| Compound | Space group | System | Functional | Remark | Result |
|---|---|---|---|---|---|
| MoIr2 | - | (001) film, about 11 Å thick ({0001} on the underlying hexagonal axes), with Rh for the outermost Ir | r²SCAN | - | electron work function 4.78 eV |
| Au1 Mg4 Pt1 Rh2(10-10) surface | R-3m, rhombohedral | thickness t = 3.8 Å | HSE | doubtful: it includes the strain energy of another functional's geometry | γ_surf 1.61 J/m2 |